| Crystal | Case | Theory | Remark | Result |
|---|---|---|---|---|
| gas-phase abstraction from Ta(CH3)3Cl2 by NH2 to form Ta(CH2)(CH3)2Cl2 and NH3 | - | transition-state theory with Eckart tunneling on ωB97M-V//ωB97X-D3(BJ) | not checked against measurements | log10 of the rate constant in cm³ molecule⁻¹ s⁻¹ (100 °C, high-pressure limit) -16.6; log10 of the rate constant in cm³ molecule⁻¹ s⁻¹ (200 °C, high-pressure limit) -15.9; log10 of the rate constant in cm³ molecule⁻¹ s⁻¹ (300 °C, high-pressure limit) -15.4; log10 of the rate constant in cm³ molecule⁻¹ s⁻¹ (400 °C, high-pressure limit) -15.0 |
| protolytic elimination of HF from RuHF4 + H2 to form RuH2F3 in the gas phase | - | transition-state theory with Eckart tunneling on CCSD(T)//ωB97X-D3(BJ) | the same calculation in ωB97M-V missed its lab check on rates; a lower saddle may exist; one step's saddle wasn't found in DFT; needs a change of spin, so may be far slower; its basis overbinds saddles with such heavy atoms, so the barrier is probably too low | log10 of the rate constant in cm³ molecule⁻¹ s⁻¹ (100 °C, quartet path, high-pressure limit) -33.1; log10 of the rate constant in cm³ molecule⁻¹ s⁻¹ (200 °C, quartet path, high-pressure limit) -29.7; log10 of the rate constant in cm³ molecule⁻¹ s⁻¹ (300 °C, quartet path, high-pressure limit) -27.0; log10 of the rate constant in cm³ molecule⁻¹ s⁻¹ (400 °C, quartet path, high-pressure limit) -24.8 |
| gas-phase protolysis Ti(CH3)2Cp2 + HI → Ti(CH3)2CpI + CpH | - | transition-state theory with Eckart tunneling on r2SCAN-D4//ωB97X-D3(BJ) | the same calculation in ωB97M-V missed its lab check on rates | log10 of the rate constant in cm³ molecule⁻¹ s⁻¹ (100 °C, high-pressure limit) -28.7; log10 of the rate constant in cm³ molecule⁻¹ s⁻¹ (200 °C, high-pressure limit) -25.4; log10 of the rate constant in cm³ molecule⁻¹ s⁻¹ (300 °C, high-pressure limit) -23.3; log10 of the rate constant in cm³ molecule⁻¹ s⁻¹ (400 °C, high-pressure limit) -21.8 |
| bimolecular gas-phase exchange VOCl3 + SiH2I2 → VOCl2I + SiH2ClI | - | transition-state theory with Eckart tunneling on CCSD(T)//ωB97X-D3(BJ) | not checked against measurements; its basis overbinds saddles with such heavy atoms, so the barrier is probably too low | log10 of the rate constant in cm³ molecule⁻¹ s⁻¹ (100 °C, high-pressure limit) -28.7; log10 of the rate constant in cm³ molecule⁻¹ s⁻¹ (200 °C, high-pressure limit) -25.9; log10 of the rate constant in cm³ molecule⁻¹ s⁻¹ (300 °C, high-pressure limit) -24.0; log10 of the rate constant in cm³ molecule⁻¹ s⁻¹ (400 °C, high-pressure limit) -22.7 |
| gas-phase abstraction pathway from AlH(CH3)2 + F to AlH(CH2)(CH3) + HF | - | transition-state theory with Eckart tunneling on PBE0-D3(BJ)//ωB97X-D3(BJ) | in ωB97M-V at 300 °C it's limited by collisions, so only an upper bound; overstated, as the saddle lies below the reactants; the pair may be trapped as a complex | log10 of the rate constant in cm³ molecule⁻¹ s⁻¹ (100 °C, high-pressure limit) -9.2; log10 of the rate constant in cm³ molecule⁻¹ s⁻¹ (200 °C, high-pressure limit) -9.2; log10 of the rate constant in cm³ molecule⁻¹ s⁻¹ (300 °C, high-pressure limit) -9.1; log10 of the rate constant in cm³ molecule⁻¹ s⁻¹ (400 °C, high-pressure limit) -9.1 |
| the gas-phase protolysis Pt(CH3)(cod)F + HF → Pt(cod)F2 + CH4 | cod: 1,5-cyclooctadiene | transition-state theory with Eckart tunneling on ωB97M-V//ωB97X-D3(BJ) | this method missed its lab check on rates | log10 of the rate constant in cm³ molecule⁻¹ s⁻¹ (100 °C, high-pressure limit) -30.9; log10 of the rate constant in cm³ molecule⁻¹ s⁻¹ (200 °C, high-pressure limit) -27.3; log10 of the rate constant in cm³ molecule⁻¹ s⁻¹ (300 °C, high-pressure limit) -24.9; log10 of the rate constant in cm³ molecule⁻¹ s⁻¹ (400 °C, high-pressure limit) -23.2 |
| bimolecular gas-phase exchange SiH3N(CH3)2 + BBr3 → SiH2BrN(CH3)2 + BHBr2 | - | transition-state theory with Eckart tunneling on PW6B95-D3(BJ)//ωB97X-D3(BJ) | not checked against measurements | log10 of the rate constant in cm³ molecule⁻¹ s⁻¹ (100 °C, high-pressure limit) -18.2; log10 of the rate constant in cm³ molecule⁻¹ s⁻¹ (200 °C, high-pressure limit) -17.7; log10 of the rate constant in cm³ molecule⁻¹ s⁻¹ (300 °C, high-pressure limit) -17.3; log10 of the rate constant in cm³ molecule⁻¹ s⁻¹ (400 °C, high-pressure limit) -17.0 |
| protolytic elimination of HBr from WBr3I2 + HI to form WBr2I3 in the gas phase | - | transition-state theory with Eckart tunneling on PBE0-D3(BJ)//ωB97X-D3(BJ) | the same calculation in ωB97M-V missed its lab check on rates; strong spin-orbit coupling is left out | log10 of the rate constant in cm³ molecule⁻¹ s⁻¹ (100 °C, high-pressure limit) -14.8; log10 of the rate constant in cm³ molecule⁻¹ s⁻¹ (200 °C, high-pressure limit) -14.6; log10 of the rate constant in cm³ molecule⁻¹ s⁻¹ (300 °C, high-pressure limit) -14.5; log10 of the rate constant in cm³ molecule⁻¹ s⁻¹ (400 °C, high-pressure limit) -14.3 |